Simulation summary

[HSE] NaGeO(PO₄) (C2/c, #15): calculated smallest direct gap = 5.81 eV, calculated SOC-corrected band gap = 5.66 eV
[HSE] molybdenum manganese phosphide (MoMn₂P₁₂) (C2/c, #15): calculated smallest direct gap = 1.15 eV, calculated SOC-corrected band gap = 0.75 eV
[HSE] BaCu(SeO₃)₂ (C2/c, #15): calculated smallest direct gap = 4.10 eV
[r²SCAN] Rb-K-Na-Pb compound Rb₂KNaPb₄ (Cmcm, #63): calculated smallest direct gap = 0.76 eV, calculated SOC-corrected band gap = 0.51 eV